HISS predicts that an O vacancy near the interface between amorphous Al2O3 and monolayer WSe2, Al2O3 on top (2.1 Å from interface 1 in a-Al2O3, coordinated by 3 Al) (remark: one site in one model; shallow levels aren't counted; a lower structure may be missing) has a stable charge across the gap of monolayer WSe2 of 2 e.